{"formula": "m-HfO2", "case": "In-Lu pair (In_Hf–Lu_Hf), spin state with total moment 1 μB for defect charge -1 and 0 μB for defect charge -2, metastable form of the defect at charge -2", "xc": "DFT-r2SCAN", "remark": "one charge is never the lowest (negative U); the pair isn't bound at some charges; from an extrapolated curve; such values missed their lab check", "E_rel (q = -1, from the q = -2 geometry) [eV]": 0.47, "Huang–Rhys S of the final charge state -1 after a vertical transition at the geometry of charge state -2": 14}
{"formula": "β-Si3N4(0001) surface with 6.0 F atoms and 6.0 NH groups per nm²", "case": "etch step (*N)2SiF2 + HCl(g) → (*N)SiClF2 + *NH (HCl breaking the Si-N back bond; once the site has reacted with 1 HF; the site also has a dative bond to *NH2), 1.50 nm² supercell", "xc": "HSE06-D3(BJ)//r2SCAN+rVV10 with a CCSD(T) cluster correction", "remark": "r2SCAN+rVV10 missed its lab check on barriers; other bonds change too", "ΔE‡_rev [eV]": 3.06}